First-principles data

r2SCAN on HSE06 geometries predicts that Nb on Hf's site next to interstitial F in monoclinic HfO2 (space group P21/c) (charge -2, spin 1, about C1 symmetry, nucleus: O with 2 Hf at 2.00 to 2.01 Å and 1 Nb at 2.09 Å, 2.09 Å from the atom with the most spin) has a Voronoi spin population of the atom of 0.066 electrons. r2SCAN on HSE06 geometries predicts that a Cr substitutional on Si (Cr_{Si}) in 3C-carborundum (3C polytype, charge +1, spin 1/2, about D2d symmetry, nucleus: Si with 4 C at 1.88 to 1.89 Å, 4.36 Å from the atom with the most spin, mean of 4 alike) has a Voronoi spin population of the atom of 0.000 electrons.